First-principles data

β-TiCl3 (space group #193) / optB88-vdW//rev-vdW-DF2 (remark: not checked against measurements; has imaginary modes; open d shells are described poorly without a U) / enthalpy of formation at 298 K from solid Ti and Cl2 gas at 1 bar (harmonic approximation): -1.864 eV per atom
free-standing (101) slab of tetragonal (P42/nmc) Hf0.5Zr0.5O2 with 5 cation layers, indexed with a = 3.6 Å, b = 3.6 Å, c = 5.2 Å, alternating Hf/Zr planes, +3% in-plane biaxial strain, unpassivated / r2SCAN+rVV10 (remark: not checked against measurements; it may have no barrier to the lower form; only metastable) / mean bond distance from O to its 2 nearest-neighbor cations at the surface the polarization points away from: 2.02 Å / average partial charge (Bader) of O with cation coordination number 2 at the negative polar surface: -1.27 e / mean bond distance from O to its 3 nearest-neighbor cations at the surface the polarization points away from: 2.18 Å / average partial charge (Bader) of O with cation coordination number 3 at the negative polar surface: -1.35 e / mean bond distance from O to its 4 nearest-neighbor cations at the surface the polarization points away from: 2.22 Å / average partial charge (Bader) of O with cation coordination number 4 at the negative polar surface: -1.33 e
cyclo[C(CHCH)CCCHCHCH]* + * → cyclo[C(CHC)CCCHCHCH]* + H* over Mo(321) / harmonic transition-state theory on RPBE//rev-vdW-DF2 / log10(k1/s⁻¹), forward step, T = 200 °C: 9.5 / log10(k1/s⁻¹), forward step, T = 300 °C: 10.2 / log10(k1/s⁻¹), forward step, T = 400 °C: 10.7 / common logarithm of the rate constant of the back reaction in s⁻¹ per site, at 300 °C and unit coverages: 4.7
non-crystalline In–Ga–Zn oxide with [In]:[Ga]:[Zn] = 4:1:1, O atom (neighbours Zn at 1.91 Å (which has 4 O), In at 2.17 Å (6 O), In at 2.21 Å (6 O), In at 2.23 Å (6 O); 2.35 Å from the defect) at interstitial H (charge 0; as H on metal; nearest metals Zn at 2.0 Å, In at 2.2 Å, Zn at 2.6 Å, In at 2.8 Å and In at 3.1 Å) / DFT (r2SCAN) (remark: a learned potential made the glass; the structure isn't a minimum in HSE06; this form is never the stable one in HSE06) / s-like net spin within the atom's PAW radius: 0.003 electrons / atomic p spin population (PAW sphere): 0.066 electrons